orthorhombic La2NiP (#63) was studied in r2SCAN+rVV10, where its reflectivity (450 nm) equals 38 %, its reflectivity (550 nm) equals 42 %, its reflectivity (633 nm) equals 41 % and its reflectivity (650 nm) equals 41 %.
monoclinic AuRhTe4 (#10) was studied in r2SCAN+rVV10, where its reflectivity (450 nm) equals 53 %, its reflectivity (550 nm) equals 58 %, its reflectivity (633 nm) equals 56 % and its reflectivity (650 nm) equals 55 %.